DFT results

[RPBE//rev-vdW-DF2] bond scission of adsorbed CH3CH2CH2CH3 that gives CH3CH2CH2CH2* and H* on ruthenium (10-11): energy of the transition state relative to the gas-phase reactant = 1.01 eV
[r2SCAN+rVV10//rev-vdW-DF2] dissociation of adsorbed CO2 into adsorbed CO and O on O-precovered Mo(110) (10.7 O atoms per nm²), slab cell with a surface area of 1.12 nm² (remark: the same calculation in rev-vdW-DF2 missed its lab check on clean surfaces' barriers; the layer has a lower arrangement that the search missed; any barrier to entering the layer is left out): energy of the transition state relative to the gas-phase reactant = -0.30 eV
[rev-vdW-DF2] reaction Rh(acac)(CO)2* → Rh(CO)2* + acac* on Rh(111) precovered with 10.2 O per nm², 1.57 nm² cell, acac: acetylacetonate (remark: this method missed its lab check on clean surfaces' barriers; a lower path may have been missed; any barrier to entering the layer is left out): energy of the transition state relative to the gas-phase reactant = -0.36 eV
[RPBE//rev-vdW-DF2] bond-breaking step CH3CH2OH* → CH2CH2OH* + H* on fluorine-precovered iridium (111), 11.6 F nm⁻², slab cell with a surface area of 1.03 nm² (remark: any barrier to entering the layer is left out): energy of the transition state relative to the gas-phase reactant = -0.08 eV
[RPBE//rev-vdW-DF2] SiCl2I2* dissociation to SiCl2I* + I* on Si-terminated RhSi(011), a MnP-type structure indexed with b < a < c: energy of the transition state relative to the gas-phase reactant = 0.45 eV
[RPBE//rev-vdW-DF2] chlorine transfer to the surface (Al(CH3)2Cl* → Al(CH3)2* + Cl*) on θ-CuAl2(001) with Al termination and an initial Cu adatom density of 21.9 nm⁻², slab cell with a surface area of 1.46 nm² (remark: the layer has a lower arrangement that the search missed; the barrier may be too high, as the path starts above the reactants' lowest state; the surface itself rearranges; counts from the reactant's rearranged layer; the top may be too high, as its layer is in a higher form than the reactant's; the layer is metastable): energy of the transition state relative to the gas-phase reactant = 0.59 eV, energy of the transition state less that on the clean surface, both relative to the gas = 0.79 eV
[rev-vdW-DF2] HCl* → Cl* + H* on Si-terminated tetragonal MoSi2(112) with 9.7 preadsorbed F atoms per nm², slab cell with a surface area of 1.24 nm² (remark: this method missed its lab check on clean surfaces' barriers; the surface itself rearranges; may include a further rebuilding of the surface; any barrier to entering the layer is left out): energy of the transition state relative to the gas-phase reactant = 0.27 eV